Task: estimate the DFT (PBEsol) result for neutral V_Ni (next to 2 Fe, 2 Ge and 8 Ni) in tetragonal FeNi6Ge (space group P4/mmm) (supercell size: 32 atoms).
Answer: average displacement of first-nearest-neighbor atoms away from the defect site -0.029 Å and largest displacement magnitude among host-lattice atoms 0.061 Å

Task: estimate the PBEsol+DMFT result for neutral I_i in trigonal NaNiO6I (space group P312) (supercell size: 27 atoms).
Answer: largest screened d-shell local moment in the paramagnetic phase 1.639 μB and maximum short-time (τ = 0) d-shell moment 1.746 μB

Q: What does hybrid DFT (HSE06) give for neutral Sc_Y in rhombohedral YSc2Pd4In (space group R-3m) (32-atom supercell, elemental reference states) (remark: doubtful: it includes the strain energy of another functional's geometry)?
A: The E_form is -0.29 eV.

Q: What does PBEsol+DMFT give for trigonal NaMgCuF6 (space group P312)?
A: The largest screened d-shell local moment in the paramagnetic phase is 1.789 μB and the maximum short-time (τ = 0) d-shell moment is 1.838 μB.